First-principles data

Calculations on Zn3BeS4 (space group I-42m) with DFT-r2SCAN yield a shear modulus of elasticity of 42 GPa and an elastic modulus (E) of 108 GPa.

Calculations on Hf5N2(22-1) surface (space group C2/c, no. 15) with DFT-r2SCAN yield a surface energy γ of 2.05 J m⁻².

Calculations on ordered Ge0.125Si0.875O2 (space group Immm, no. 71) with DFT-r2SCAN yield a net magnetic moment μ of 0.00 μB per atom.

With DFT-r2SCAN, we obtain for TiNi2 (space group Fd-3m, no. 227) a volume per atom of 12.2 Å³/atom.

Calculations on orthorhombic molybdenum digermanide(100) surface with r²SCAN+rVV10 yield a surface energy γ of 2.20 J m⁻².

With DFT-r2SCAN, we obtain for wurtzite-stannite Cu2ZnGeS4 (space group Pmn21) a shear modulus of elasticity of 37 GPa and an elastic modulus (E) of 97 GPa.

Calculations on InAsTe3 (space group P2_1/m, no. 11) with DFT-HSE06 yield a ΔHf of -0.12 eV per atom.

Calculations on CaPtAl (space group Pnma, no. 62) with DFT-r2SCAN yield a shear modulus of elasticity of 34 GPa and an elastic modulus (E) of 91 GPa.

Calculations on PaZnGa (space group P63/mmc) with r²SCAN, with independent particles yield an imaginary refractive index k of the film at 365 nm of 2.26 and a refractive index n of the film at 365 nm of 2.44.

Calculations on Ho3As2S (space group Immm, no. 71) with r²SCAN+rVV10 yield a ΔHf of -2.03 eV per atom.

Calculations on sanmartinite (zinc tungstate) with r²SCAN+rVV10 yield a theoretical density of 8.00 g cm⁻³, an energy above the lowest-energy combination of other phases of -74 meV/atom and a cohesive energy Ec of 5.76 eV per atom. Experimentally, it has a density of 7.872 g/cm³ (sanmartinite (wolframite type), 298 K, X-ray density, X-ray diffraction).

Calculations on tetragonal copper chromite (space group I4_1/amd, no. 141) with Boltzmann equation in r²SCAN+U (remark: without scattering by spins) yield a r2SCAN+U Boltzmann-transport phonon thermal conductivity anisotropy factor (highest/lowest direction) at T = 300 K of 1.13, a r2SCAN+U BTE phonon thermal conductivity κph in the direction of poorest heat conduction at 300 K of 6.04 W/(m K) and a κl,avg (300 K, phonon BTE, r2SCAN+U) of 6.56 W/(m K).

With DFT-r2SCAN, we obtain for Na2Au3Sn5 (space group Cmc2_1, no. 36) a ħω_p (r²SCAN) of 2.91 eV, a r2SCAN resistivity of a square wire of width 8 nm at 300 K of 55.5 uOhm cm, a ρph(77 K) from Ziman's formula with r2SCAN of 11.39 uOhm cm, a τ_Drude (300 K, r2SCAN) of 11.2 fs, a phonon-limited (1/ρ)(dρ/dT) at T = 300 K from r2SCAN of 0.341 % per K and an electrical resistivity anisotropy ratio (max/min) of 2.94.

With DFT-r2SCAN, we obtain for the (001) surface of Sc2Mg2Rh (space group I4/mmm) a WF of 3.02 eV.

Calculations on Zn2AuF5 (space group C2/c, no. 15) with r²SCAN0 (remark: without LO-TO splitting) yield a top zone-centre optical mode of 547 cm-1.

Calculations on Ni2AlGe3 (space group P-4m2) with DFT-PBEsol yield a ΔHf of -0.35 eV per atom.

Calculations on the (100) surface of Li2SnSe3 (space group Cc) with r²SCAN+rVV10 yield a surface energy γ of 0.39 J m⁻².

With DFT-r2SCAN, we obtain for La3Pd2In3 (space group P-62m, no. 189) a compression modulus of 67 GPa.

Calculations on ScGa3N4 (space group Cm) with DFT-r2SCAN yield a κL along a at 300 K (BTE, r2SCAN) of 61.91 W/(m K), a lattice thermal conductivity along the b axis at 300 K (BTE, r2SCAN) of 80.80 W/(m K), a lattice contribution to the c-axis thermal conductivity at 300 K from Boltzmann transport theory at the r2SCAN level of 58.42 W/(m K), a Λ50 at 300 K (phonon BTE, r2SCAN) of 159.4 nm, a κL (avg., isotopically pure, 300 K, r2SCAN-BTE) of 69.79 W/(m K) and a proportion of heat-carrying phonon scattering due to four-phonon interactions in an r2SCAN BTE calculation at 300 K of 3.0 %.

Calculations on orthorhombic holmium aluminate with DFT-HSE06 (remark: 4f levels left out) yield a theoretical minimum vertical gap between the valence and conduction bands of 7.65 eV.

Calculations on ordered Ga0.75Al0.25Sb (space group P-43m, no. 215) with G0W0 from r²SCAN, with spin-orbit coupling where it matters, averaged at 300 K, over all directions yield an avg. mh* at the G0W0 level of 0.313 m0.

With Boltzmann equation in r²SCAN+rVV10, with As's mass set to 121.8, we obtain for Ga4SnAs2Se (space group I-42m, no. 121) (temperature: 300, mass of: As, mass: 121.8) a r2SCAN Boltzmann-transport lattice thermal conductivity κ_lat at 300 K, averaged over x, y and z, with the mass of one element artificially changed of 12.92 W/(m K), a phonon thermal conductivity κph in the highest-κ direction at 300 K, from the Boltzmann equation with r2SCAN and a modified mass for one element of 14.09 W/(m K), a lattice thermal conductivity along the least conductive direction at 300 K (BTE, r2SCAN, one element's atomic mass modified) of 10.58 W/(m K), a lattice thermal conductivity anisotropy κ_max/κ_min at 300 K with one element's mass changed (BTE, r2SCAN) of 1.33, an isotopically pure average lattice thermal conductivity at 300 K (r2SCAN, BTE, one element's mass changed) of 13.14 W/(m K) and a r²SCAN BTE mode-averaged phonon linewidth normalized by frequency at 300 K with mass substitution on one element of 0.77 %.

With DFT-r2SCAN, we obtain for Ti2NbO6 (space group P4_2/mnm, no. 136) a spectral width of the transparent region above the lowest plasmon frequency of 0.00 eV, a width of the photon-energy interval showing hyperbolic behaviour of 0.00 eV, a chroma of 12, a lightness index L* of 41, a colour coordinate a* of -3 and a b* value of -12.

With vdW-DF3-opt2, we obtain for BiMoO4 (space group Cmcm, no. 63) a ΔHf of -1.88 eV per atom.

Calculations on the (100) surface of CdZn4Se4S (space group Imm2) with DFT-r2SCAN yield a surface energy γ of 0.42 J m⁻².

Calculations on Ta2CuGa3 (space group P6_3/mmc, no. 194) with DFT-r2SCAN yield a theoretical density of 12.01 g cm⁻³, an energy above the lowest-energy combination of other phases of -28 meV/atom, a cohesive energy Ec of 5.00 eV per atom and a density of states at the Fermi level of 0.17 per eV per atom.

Calculations on BaZnPF (space group P4/nmm, no. 129) with DFT-HSE06 yield a theoretical minimum vertical gap between the valence and conduction bands of 1.22 eV and a theoretical band gap with SOC of 1.19 eV.

With DFT-r2SCAN, we obtain for Nb6RhPd (space group P4/mmm, no. 123) a width of the photon-energy interval showing hyperbolic behaviour of 0.00 eV, a chroma of 5, a lightness index L* of 89, a colour coordinate a* of -1, a b* value of 5 and a lowest plasma energy ħω_p over all polarisations of 3.87 eV.

Calculations on strontium nitride iodide(10-14) surface (space group R-3m, no. 166) with r²SCAN+rVV10 yield a surface energy γ of 0.45 J m⁻².

With DFT-PBEsol, we obtain for the (001) surface of CaNi2Ge2 (space group I4/mmm) (no spin) a surface energy γ of 1.22 J m⁻².

Calculations on SrGa(BO3)F2 (space group P-62c, no. 190) with DFT-HSE06 yield a theoretical minimum vertical gap between the valence and conduction bands of 7.39 eV.

Calculations on Ba3Sc2WO9 (space group P-3m1, no. 164) with Boltzmann equation in r²SCAN yield a relative coherence contribution to the lattice thermal conductivity at 300 K (BTE, r2SCAN) of 10.78 %, a ratio of largest to smallest principal lattice thermal conductivity at 300 K from the phonon Boltzmann equation at the r²SCAN level of 1.03, a r2SCAN BTE phonon thermal conductivity κph in the direction of poorest heat conduction at 300 K of 5.12 W/(m K), a ⟨Γ/ω⟩ (phonon BTE, r2SCAN, 300 K) of 2.01 % and an average lattice thermal conductivity at 300 K (r2SCAN) of 5.17 W/(m K).